Calculations on an excess Ni atom in non-crystalline HfSiO4 (q = +1, mean over supercells) with PBEsol on r2SCAN geometries (remark: not checked against measurements; a learned potential made the glass) yield an activation barrier for moving 10 Å from the ground-state site of 1.11 eV.

With r2SCAN, we obtain for W-doped α-Ga2O3 (R-3c) with 6.25% of the Ga sites substituted (2.6×10²¹ cm⁻³) (neutral dopants on a regular lattice, r2SCAN cell of the dopant-free crystal, SOC off) (remark: not checked against measurements) a computed mean energy of the majority-spin in-gap impurity band above the valence band maximum of 3.61 eV, a computed E_min − E_VBM for the majority-spin impurity band in the gap of 3.54 eV, a computed upper edge of the majority-spin impurity band in the gap, measured from the valence band maximum of 3.73 eV, an occupancy of the majority-spin in-gap impurity band of 100 %, a W-projected weight of the in-gap impurity band (majority spin) of 78 % and a contribution of the atoms neighboring W to the majority-spin in-gap impurity band of 12 %.

Calculations on N on O's site near the interface of monoclinic HfO2(001) on amorphous SiO2 (0.5 Å into the monoclinic HfO2 from interface 2, at a site bonded to 2 Hf + 1 Si) with HISS (remark: one site in one model; the same calculation in HSE06 missed its lab check) yield a height of the 0/-1 charge-state transition level above the valence band maximum of monoclinic HfO2 of 2.81 eV.

With r2SCAN+rVV10, we obtain for one He atom in amorphous SnO2 network (at one cell's bottleneck, in a ring of 4 Sn and 4 O atoms, centred 1.54 Å from the nearest atom of the undisturbed glass, closest contact He to O 1.95 Å, at the transition state) (remark: a learned potential made the glass; bonds of the glass change) a Bader charge on He of -0.04 e, a largest atomic displacement u_max (glass atoms only) of 0.98 angstrom, a strain energy stored in the glass of 0.41 eV and a residual E_strain (gas removed) of 0.04 eV.

Calculations on the band of the umbrella of CH3 bonded to Si (one mode per cell) at the reacting site before the step F* + SiMe3* → SiMe3F (earlier: SiMe3F dissociates at its bond to F) on bare Mo(110) (1.1 nm² cell) with rev-vdW-DF2 (remark: not checked against measurements) yield an out-of-plane IR intensity per cell of 1.3 km/mol.

Calculations on Zn_W at the 71° mixed 1/2⟨111⟩ dislocation in W [Im-3m] (1/2⟨111⟩(110) slip system, dislocation line along ⟨111⟩, one defect every 8.2 Å along the dislocation) with PBEsol (remark: the same calculation in r2SCAN missed its lab check) yield a defect–dislocation binding energy, positive for attraction of 0.94 eV.

Calculations on the gas-phase protolysis ScCp2Cl + N2H4 → Sc(NH2NH)CpCl + CpH with transition-state theory with Eckart tunneling on PBE0-D3(BJ)//ωB97X-D3(BJ) (remark: the same calculation in ωB97M-V missed its lab check on rates) yield a log10 of the bimolecular rate constant in cm³/(molecule·s) at 100 °C (high-pressure limit) of -21.1, a log10 of the bimolecular rate constant in cm³/(molecule·s) at 200 °C (high-pressure limit) of -19.8, a log10 of the bimolecular rate constant in cm³/(molecule·s) at 300 °C (high-pressure limit) of -18.9 and a log10 of the bimolecular rate constant in cm³/(molecule·s) at 400 °C (high-pressure limit) of -18.3.

Calculations on W_Hf–H_i in ZrHfO4 [Pc] (net spin moment: 1 μB for charge -2, 0 μB for charge -3, metastable defect configuration for charge -2) with HSE06 (remark: such values missed their lab check) yield a ΔE_rel at q = -2, initial geometry q = -3 of 0.94 eV, a Huang–Rhys factor in charge state -2, starting from the geometry of charge state -3 of 28, an effective phonon energy at charge -2, -2/-3 configuration coordinate of 27 meV, a ΔE_rel at q = -3, initial geometry q = -2 of 0.92 eV, a Huang–Rhys factor in charge state -3, starting from the geometry of charge state -2 of 26 and an effective phonon energy at charge -3, -2/-3 configuration coordinate of 28 meV.

Calculations on an O atom (neighbours Ga at 1.79 Å (which has 4 O), Zn at 1.90 Å (4 O), Zn at 1.90 Å (4 O); 3.62 Å from the defect) at an O vacancy holding one H (charge -1; as H on metal; the missing O was bonded to 1 In, 1 Ga and 1 Zn; nearest metals Ga at 1.8 Å, Zn at 2.5 Å, In at 2.6 Å, Zn at 3.0 Å and In at 3.5 Å) in non-crystalline In–Ga–Zn oxide with [In]:[Ga]:[Zn] = 4:2:3 with r2SCAN (remark: not checked against measurements; a learned potential made the glass; it may ionize in a larger cell; metals trap two of the electrons, and in HSE06 such forms are almost never as stable as charge +1; without the cell's charged background, about 0.2 eV higher per unit of positive charge; with the core hole its sign may differ) yield an initial-state oxygen 1s core-electron binding energy minus its mean value in the film without defects of -0.66 eV and a ΔEB(O 1s, initial state) with respect to the same site in the defect-free cell of 0.28 eV.

Calculations on a single adatom of Mg at a step of type A (square microfacet) on Ti(0001) with transition-state theory on RPBE with PBEsol's prefactor (remark: the same calculation in r2SCAN+rVV10 missed its lab check on barriers) yield a Γ_edge per path for hops along the step foot at 25 °C of 1.4e+10 s⁻¹, a Γ_edge per path for hops along the step foot at 100 °C of 4e+10 s⁻¹ and a Γ_edge per path for hops along the step foot at 250 °C of 1.4e+11 s⁻¹.

Calculations on Ba- and W-codoped o-Hf0.5Zr0.5O2 (Pca2₁), Ba at 3.12% and W at 3.12% of the cation sublattice (stress-free, one Hf15Zr15BaWO64 SQS, homogeneous ferroelectric reversal along the tetragonal-mediated path) with r2SCAN (remark: not checked against measurements; the tetragonal structure is no minimum here, so the path may pass by others) yield an energy barrier for polarization reversal of 42.6 meV per formula unit, an end-point energy difference of the switching path (final minus initial) at fixed dopant arrangement of -9.8 meV per formula unit and a Psp (half the switching charge along c) of 49.0 μC/cm2.

With r2SCAN+rVV10 on rescaled r2SCAN geometries, we obtain for O bound to the Al vacancy in AlTi2N [P63/mmc] (O coordination: 3 Ti, incl. E_f(V_Al) vs. elemental Al, O source: H2O, H2 released) (remark: not checked against measurements) an energy of solution ΔE_sol (ZPE not included) of 1.28 eV and a solution energy E_sol with r²SCAN ZPE of 1.06 eV.